We ran HSE on Pd on Ti's site in rutile TiO2 [P42/mnm] (charge +1, spin 1/2, about C1 symmetry, nucleus: Ti with 6 O at 1.80 to 2.16 Å, 2.16 Å from the atom with the most spin) (remark: hardly checked against measurements for such a metal; a lower, rearranged state exists) and found that its ⁴⁷Ti hyperfine matrix eigenvalue with the smallest absolute value is 2.34 MHz, its intermediate-magnitude principal value of the ⁴⁷Ti hyperfine tensor is 2.72 MHz, its ⁴⁷Ti hyperfine matrix eigenvalue with the largest absolute value is 2.96 MHz and its core contribution to A_iso(⁴⁷Ti) is -0.69 MHz.